Within optB88-vdW, the francium bismuth antimonide Fr9Bi2Sb (Immm) (remark: doubtful: it includes the strain energy of another functional's geometry) is found to have an energy of mixing from Fr3Bi and Fr3Sb in the Fm-3m structure of 0.234 meV/atom.